Simulation summary

crystal & space group & functional & result \\
\hline
TlAuSe & P6₃/mmc & r2SCAN+rVV10 & volumetric mass density 10.36 g/cm³; energy above the convex hull of competing phases 81 meV per atom; cohesive energy per atom 3.16 eV atom⁻¹; N(EF) 0.05 per eV per atom \\
TcMn₂P₂ & P4₂/nmc & DFT (r2SCAN) & ΔEf -0.50 eV atom⁻¹ \\
MgBeTe₂ & Pna2₁ & hybrid DFT (HSE06) & calculated band gap 3.27 eV \\
spinel Lu₂MnSe₄ & - & r2SCAN+rVV10 & largest atomic magnetic moment 4.33 Bohr magnetons; Js 0.00 T; energy of the lowest non-ferromagnetic order relative to the ferromagnetic state -5 meV per magnetic atom \\
Cs₃Co₂O₅ & Cm & r2SCAN+U & volumetric mass density 4.86 g/cm³; energy above the convex hull of competing phases 33 meV per atom \\
Ba₂PtAu₂ & P-3m1 & DFT (PBE) & total magnetic moment per atom 0.00 μ_B/atom \\
LiLuW₂O₈ & P2/c & DD-r2SCANH with spin-orbit coupling & smallest vertical gap relative to the band gap Eg, both from DD-r2SCANH 0.10 eV \\
CrVO₄ (chromium(III) vanadate) & Cmmm & r2SCAN+U & ΔEf -2.28 eV atom⁻¹ \\
La₂Co & P-3m1 & DFT (r2SCAN) & largest atomic magnetic moment 1.68 Bohr magnetons; Js 0.25 T; absolute spin polarisation at the Fermi level 2 % \\
SrAg₄Sb₂ & R-3m & DFT (PBE) & ΔEf -0.31 eV atom⁻¹ \\
Rb2Pb(TeO3)2 & R-3m & derived from G₀W₀@HSE06 & G0W0 correction to the HSE06 band gap 1.00 eV \\
SrTiGeO₅ & C2/c & DFT (r2SCAN) & volumetric mass density 4.69 g/cm³; energy above the convex hull of competing phases -17 meV per atom; cohesive energy per atom 5.93 eV atom⁻¹ \\